DFT results

Formula	Symmetry	Case	Theory	Theoretical band gap [eV]	lab value
Ta4AsP3	Cm, #8	-	HSE06 hybrid DFT	0.00	-
Zr3S2Se4	P-3m1	on the lattice of Pt3S2Se4	r2SCAN meta-GGA	0.00	-
NbWSi2C4	P3m1, #156	-	PBEsol+DMFT	0.00	-
Hf4ZnC2S	P-6m2	on the lattice of Hf4ZnN2S	vdW-DF2	0.00	-
BAs	Fm-3m	-	HSE06 hybrid DFT	0.00	BAs (zincblende, F-43m): band gap 1.82 eV
Ti4W intermetallic	I4/m, #87	-	HSEsol	0.00	-
ZrTi3Si4 (zirconium titanium silicide)	Cm, #8	-1% uniaxial strain along [100]	HSE06 hybrid DFT	0.00	-
MgZn5S6 (magnesium zinc sulfide)	P3m1, #156	-	HSE06 hybrid DFT	3.45	-
HfGe2SiO8	I-4m2	-	AM05	1.63	-
NbSn3Se8	P2/m	-	rVV10	0.00	-
Hf2VAu intermetallic	P4/mmm, #123	-	HSE06 hybrid DFT	0.00	-
In3P2As	Pmm2	-	HSE06 hybrid DFT	1.05	-